Crystal, Symmetry, Case, Functional, Remark, Result
"TS2 (Si–O bond cleavage, SiO₂ model cluster Si(OH)₂F-OSiH₃, aqueous F⁻ etchant)", -, "1 further explicit water, etchant at 1 mol/L, associative path; at this point: Si-O breaks and H transfer", ωB97M-V/SMD//B3LYP-D4, -, Si-O Wiberg bond order (bond to the leaving group) 0.15; intrinsic atomic orbital charge on the central Si 2.01 e; intrinsic atomic orbital charge on the leaving O -1.08 e
interstitial O near the SiO₂/Si(111) interface, -, "0.7 Å into the Si from interface 1, bonded to 2 Si at charge 0, bonded to 2 Si at charge -2", TASK, one site in one model; one charge is only metastable; its rebonding leaves an atom further out short of a bond; the same calculation in HSE06 missed its lab check, transition level above valence band of Si (0/-1) 3.61 eV; transition level above valence band of Si (0/-2) 2.43 eV; transition level above valence band of Si (-1/-2) 1.24 eV
HF₂⁻/NH₄⁺ etching of the Ge-H bond of the GeH(SiH₃)₂-H cluster (model for SiGe) in water, -, "3 further explicit waters, etchant at 1 mol/L, its parts already together, direct path with no adduct", LC-ωPBE-D3(BJ)/SMD//B3LYP-D4, this method missed its lab check; ωB97M-V's barriers for Ge and SiGe are far above those from measured etch rates, "Gibbs energy barrier at 25 °C (largest rise from the reactants or any minimum reached first) 138.7 kJ/mol; log10 of the Eyring rate per bond in s⁻¹ (25 °C, 1 mol/L of preassociated etchant) -11.5"
vanadium nitride, P-6m2, "vacancy-mediated silicon diffusion, on N's site, paired with a vacancy of N", r²SCAN, a structure wasn't relaxed in its final electronic state, Bader charge of Si (at the transition state) -0.32 e; magnetic moment of Si (at the transition state) 0.01 μB; relaxation volume (at the transition state) 14.0 Å³; shortest Si-V distance (at the transition state) 2.18 Å; shortest Si-N distance (at the transition state) 2.67 Å
Ir(CH₂CHCH₂)₃* → Ir(CH₂CHCH₂)₂(CH₂CHCH)* + H* on Ir(211) precovered with 7.7 O/nm², -, 1.82 nm² cell, rev-vdW-DF2, this method missed its lab check on clean surfaces' barriers; it binds differently on the clean surface, "energy of the transition state less that on the clean surface, both relative to the gas 3.87 eV"
HZO, Pc, "sulfur on the oxygen site, polar orthorhombic phase, Hf and Zr in alternate (001) planes, charge -1, spin 1/2, on the O site with 1 Hf and 2 Zr at a mean 2.11 Å, about C1 symmetry, nucleus: Zr with 6 O at 2.10 to 2.38 Å and 1 S at 2.37 Å, with the most spin", HSE, "hardly checked against measurements for such a metal; the orbital term is left out, and may be large; the isotropic part lacks core polarization", axial ⁹¹Zr hyperfine coupling b (A∥ = a + 2b) 11.3 MHz
gas-phase protolysis Cu(acac)2 + (CH3)3CNH2 → Cu((CH3)3CNH)(acac) + Hacac, -, "Hacac: acetylacetone (enol), acac: acetylacetonate", collision-limit rate theory on ωB97M-V//ωB97X-D3(BJ), "this method missed its lab check on rates; no saddle was found, and the real rate may be far lower", "log10 of an upper bound on the rate constant in cm³ molecule⁻¹ s⁻¹ (100 °C, high-pressure limit) -21.8; log10 of an upper bound on the rate constant in cm³ molecule⁻¹ s⁻¹ (200 °C, high-pressure limit) -18.9; log10 of an upper bound on the rate constant in cm³ molecule⁻¹ s⁻¹ (300 °C, high-pressure limit) -17.1; log10 of an upper bound on the rate constant in cm³ molecule⁻¹ s⁻¹ (400 °C, high-pressure limit) -15.8"
"ε-TaN(10-11), N-terminated, with one N at 2.4 Å depth replaced by Ga", -, -, rev-vdW-DF2, this method missed its lab check on pure metals, "substitution energy (Ga taken from gaseous GaH3 minus 3/2 H2, N returned to gaseous NH3 minus 3/2 H2) 4.82 eV; segregation energy (from the like site 4.8 Å deep, negative if this site is favored) -0.86 eV"
"one H2 molecule on free-standing graphene with a 16-atom hole (four rings, fused as in pyrene) whose 10 rim atoms are replaced by O", -, -, rev-vdW-DF2 on r2SCAN+rVV10 geometries, "r2SCAN+rVV10 missed its lab check on the few such cases measured; partly strain, at r2SCAN+rVV10's lattice constant", barrier to pass through the sheet from its physisorption well 0.012 eV
α-gallium nitride, -, "complex formed by beryllium on the gallium site and fluorine on the nitrogen site, charge +1, atom: N with 1 Be at 1.70 Å and 3 Ga at 1.95 to 1.97 Å, 1.7 Å from the defect", PBEsol ΔSCF on r2SCAN geometries, such values missed their lab check, core-level N 1s binding-energy shift (relative to the perfect crystal) 0.10 eV
amorphous oxide of In and Zn in the atomic ratio 5:1, -, "O atom (bonded to 3 In and 1 Zn; 3.04 Å from the defect) at an O vacancy holding one H (charge +1; as H on metal; the missing O was bonded to 3 In; nearest metals In at 2.0 Å, In at 2.0 Å, In at 2.2 Å, Zn at 3.3 Å and In at 3.6 Å)", r²SCAN, such values missed their lab check; a learned potential made the glass, quadrupole coupling C_Q of ¹⁷O -3.29 MHz; field-gradient asymmetry η 0.44
"plasma-free ALD of Rh metal on Rh(100) by successive pulses of [RhCl(CO)₂]2, O₃ and H₂", -, "doses: 10 Pa for 2 s then 100 Pa for 10 s then 100 Pa for 10 s, with 5 s purges", a mean-field microkinetic model on RPBE//rev-vdW-DF2 (worse than guessing on published processes), "this model missed its lab check; the model has no sink for the precursor's carbon, so any that stays limits growth; no sign that the precursor is stable; saturation is unsure, as dense layers rebuild the surface", highest temperature of the ALD window (scanned from 50 to 400 °C) 175 °C